Calculated properties

Formula	Space group	Case	Method	Remark	Result
Pb2SnS3	Pmmn	+1% biaxial strain in the (001) plane, other dimensions held	evGW0@r²SCAN	-	calculated electronic band gap 1.2 eV
Fe2Pt2V	C2/m	+2% uniaxial strain along [010], other dimensions held	GGA-PBEsol	doubtful	calculated electronic band gap 0.0 eV
1T-niobium diselenide	P-3m1	+2.4% uniaxial strain along [1-100], other dimensions held	MS-PBEl	-	density of electronic states g(E) within roughly 0.2 eV on either side of the Fermi level 0.627 states/eV per atom; Fermi-surface average of v_F 4.361 10⁵ m/s
Ca2PbBiO6	R3	-	HSE	doubtful: it includes the strain energy of another functional's geometry	ΔH_f -1.8 eV atom⁻¹
Cu8Si	I4/mmm	-	GFN1-xTB (tight binding)	-	stiffness matrix element C44 28.36 GPa; Poisson's ratio (Voigt–Reuss–Hill average) 0.381; v_L (polycrystal) 3.918 km/s; transverse sound velocity v_t of the polycrystalline aggregate 1.721 km/s; Debye characteristic temperature from elastic data 240.6 K
H8SnSr2	C2/m	-2% biaxial strain in the (001) plane	GGA-PBEsol	-	strain energy 2.838 meV/atom; mean in-plane stress σ_∥ (positive = tensile) -1.333 GPa
Cd6SSe2Te3	Pm	-	HSE06@PBE	-	calculated smallest direct gap 1.176 eV
F6FePt	P-31c	-	MACE-MPA-0 (machine-learned potential)	-	stiffness matrix element C44 29.89 GPa; Poisson's ratio (Voigt–Reuss–Hill average) 0.321; v_L (polycrystal) 3.560 km/s; transverse sound velocity v_t of the polycrystalline aggregate 1.828 km/s; Debye characteristic temperature from elastic data 257.4 K
Ba2C2Cl	C2/c	-	GGA-PBEsol	-	ΔH_f -0.8 eV atom⁻¹
Te8TiWZr2	C2/m	-1.5% biaxial strain in the (100) plane	r²SCAN+rVV10	-	density of electronic states g(E) within roughly 0.4 eV on either side of the Fermi level 0.511 states/eV per atom; strain energy 4.108 meV/atom; mean in-plane stress σ_∥ (positive = tensile) -1.551 GPa
C4HfSi2Zr	P3m1	+4.5% biaxial strain in the (0001) plane, other dimensions held	r²SCAN	-	mean distance to the closest neighbouring atom 2.017 Å; shortest Zr–X distance (X in the first shell) 2.158 Å; first-shell Zr bond distance (max.) 2.255 Å
Au2CuSn	Fm-3m	at 6 GPa	GGA-PBEsol	-	average volume per atom 17 Å³/atom
Ba4GaSn8TlZn6	I-42m	-	HSE03	-	calculated electronic band gap 0.0 eV
MgN5Zr4	Immm	+1.5% biaxial strain in the (001) plane	r²SCAN	-	a-axis lattice constant 3.276 Å; b 4.602 Å; cell parameter along the c axis 15.96 Å; density ρ 6.339 g cm⁻³; mean distance to the closest neighbouring atom 2.282 Å; shortest Mg–X distance (X in the first shell) 2.283 Å
CsMg4P2Sb	P4/mmm	-	r²SCAN	-	electron effective mass 0.35 m_e
CMgMoNb	P-3m1	-	GGA-PBEsol	-	lowest optical phonon frequency at Γ (imaginary shown as negative) 58.14 cm^-1
Ta2W3	R-3m	-	HSE	-	calculated electronic band gap 0.0 eV
FeO6Sc2Sr	R-3	-	r²SCAN	-	a-axis lattice constant 5.640 Å; cell parameter along the c axis 13.64 Å; density ρ 4.367 g cm⁻³; mean distance to the closest neighbouring atom 1.996 Å
As4HgMgPb2	I-4	on the lattice of MgHgSn2As4	TASK	-	calculated electronic band gap 0.0 eV
Ca2Fe2N3Na	Cc	-	r²SCAN	-	density ρ 3.619 g cm⁻³; mean distance to the closest neighbouring atom 2.066 Å; a-axis lattice constant 6.225 Å; b 10.99 Å; cell parameter along the c axis 6.889 Å; β (conventional cell) 90.14 °
NiSiV6	Pm-3	-	GGA-PBEsol	-	a-axis lattice constant 4.632 Å; density ρ 6.555 g cm⁻³; mean distance to the closest neighbouring atom 2.371 Å
Cl2FLa	R3m	+0.5% uniaxial strain along [1-100]	HSE06+D3	-	a-axis lattice constant 4.173 Å; cell parameter along the c axis 19.58 Å; density ρ 3.873 g cm⁻³; mean distance to the closest neighbouring atom 2.690 Å; shortest Cl–X distance (X in the first shell) 2.978 Å; first-shell Cl bond distance (max.) 2.997 Å
Ta4Fe3	P6/mmm	-	MACE-MPA-0 (machine-learned potential)	-	average volume per atom 15 Å³/atom
ordered CaIn0.8Al0.2	P4/mmm	on the lattice of Ca5Mg4Al	r²SCAN	-	mean distance to the closest neighbouring atom 3.382 Å; first-shell ⟨d⟩ at the In site 3.546 Å
Na2SnTe3	Cmc2_1	-	PET-MAD-S 1.6 (machine-learned potential)	-	ΔH_f -0.7 eV atom⁻¹
Ta3NbRu3Co	Amm2	-	MACE-MPA-0 (machine-learned potential)	-	lowest optical phonon frequency at Γ (imaginary shown as negative) 50.11 cm^-1
C3NbWZr	P3m1	-	MACE-MPA-0 (machine-learned potential)	without LO-TO splitting	ω_max(Γ) 588 cm^-1
AlAu3Ge4Sr2	P-4m2	-0.8% uniaxial strain along [001]	GGA-PBEsol	-	calculated electronic band gap 0.0 eV
PbS6Sr5	P-31m	-	GGA-PBEsol	-	ΔH_f -1.8 eV atom⁻¹
W3MoO12	I4mm	at 6 GPa	r²SCAN	doubtful	direction-averaged hole mass m_h (harmonic mean) 1.592 m_e
Cl4GaHg	P-1	-	HSEsol	-	calculated smallest direct gap 3.754 eV
Al5Co2Ti	P2/m	-	GGA-PBEsol	-	average volume per atom 14 Å³/atom